First-principles data

Q: What does r2SCAN+rVV10 give for Cr incorporated on the Ge sublattice (CrGe) in rhombohedral GeTe?
A: The Bader charge of the Cr atom (defect charge +1) is 1.02 e, the Bader charge of the Cr atom (defect charge 0) is 0.93 e and the Bader charge of the Cr atom (defect charge -1) is 0.80 e.